HfSnSiGeO7 in P1, triclinic, uniaxial [001] strain of -3.6%, laterally clamped by rev-vdW-DF2 => energy relative to the unstrained cell 7.901 meV/atom, uniaxial stress, positive in tension -5.023 GPa
Ru2RhTa in I-4m2, tetragonal by r2SCAN meta-GGA => volume 14.5 Å³ per atom